DFT results

1. AlF₃ (aluminum fluoride), F PKA, α-AlF₃, 2 Al neighbours, 176-atom supercell at 0 K, PKA ≈3° off a bond axis pointing towards that neighbour, 3° from the closest bond direction, 124° from c, impact parameter 0.1 Å with the Al atom 1.8 Å ahead, single trajectory at E_PKA = 56.3 eV: PBEsol on r2SCAN geometries (remark: not checked against measurements; the pseudopotentials are a few % off in the closest collision) potential energy over the perfect crystal's (at the trajectory's highest frame) 35.48 eV
2. N₂OSi₂, O PKA, sinoite structure, c < b < a, PKA bonded to 2 Si, 200-atom supercell, 0 K, recoil along [-0.18 0.26 1], 61° from the direction to a bonded neighbor, impact parameter 1.3 Å with the N atom 2.5 Å ahead, single trajectory, PKA energy 18.8 eV: PBEsol on r2SCAN geometries (remark: not checked against measurements) potential energy over the perfect crystal's (at the trajectory's highest frame) 14.09 eV
3. GaN (gallium nitride) in P6₃mc, N PKA, WZ, PKA coordinated by 4 Ga, 192 atoms, 0 K, [0.11 0.08 -0.19 -1] recoil, 10° to a PKA→bonded neighbor vector, impact parameter b = 0.3 Å for Ga 1.9 Å downrange, single run, E_PKA = 32.6 eV: r2SCAN molecular dynamics potential energy over the perfect crystal's (at 2.66 fs) 5.88 eV, potential energy over the perfect crystal's (at 3.74 fs) 14.36 eV, potential energy over the perfect crystal's (at 5.52 fs) 26.21 eV, potential energy over the perfect crystal's (at 7.79 fs) 10.85 eV, potential energy over the perfect crystal's (at 11.63 fs) 3.99 eV, potential energy over the perfect crystal's (at 17.06 fs) 10.26 eV
4. HfO₂ (hafnium oxide), O PKA, monoclinic baddeleyite, a < b < c, β = 99°, PKA coordinated by 3 Hf, 192-atom supercell at 0 K, recoil direction about 3° from [001] and 69° from the direction to a bonded neighbor, impact parameter 1.0 Å to the O atom 2.6 Å ahead, single trajectory at a PKA energy of 24.8 eV: r2SCAN (remark: not checked against measurements; may be off, as a trajectory didn't conserve energy well) potential energy over the perfect crystal's (at the trajectory's highest frame) 19.62 eV